triclinic silver bismuth tungstate (AgBiW₂O₈) [P1̄] by DFT-HSE06 -> m_e* 0.92 m₀
LuBiV2O8 [I-4m2] by DFT-PBEsol -> m_e* 1.46 m₀
rhombohedral Li1 Sc1 Te2 [R3̄m] by LDA (VWN) -> m_e* 0.52 m₀
RbPbSbBr5Cl [P1] by revTPSS -> m_e* 0.76 m₀
cubic Au1 Ba2 P1 [Fm3̄m] by TASK -> m_e* 0.21 m₀
rhombohedral Ba1 O3 Sb1 [R3̄] by vdW-DF2 -> m_e* 0.29 m₀
Ba2SrZnS4 [P2/m] by DFT-PBEsol -> m_e* 0.22 m₀
tetragonal lithium indium oxide by DFT-r2SCAN -> m_e* 0.31 m₀
rhombohedral B1 In1 P1 Sb1 [R3m] by DFT-PBEsol -> m_e* 0.31 m₀
K2PF5 [I4mm] by DFT-r2SCAN -> m_e* 1.05 m₀
cubic Al1 Au1 Hf1 [F4̄3m] by SCAN -> m_e* 0.36 m₀
CsRb3Mg4Bi4 [I4mm] by DFT-r2SCAN -> m_e* 0.10 m₀
K3La3S3Te2Se [Cm] by N12 (remark: doubtful) -> m_e* 1.56 m₀
orthorhombic Cs2 Pd1 Se2 [Immm] by MS1 -> m_e* 1.00 m₀
monoclinic Be1 Mg3 S1 Te3 [Cm] by DFT-r2SCAN -> m_e* 0.43 m₀
tetragonal Au1 Li1 O2 Te2 Y2 [P4̄m2] by TASK -> m_e* 0.75 m₀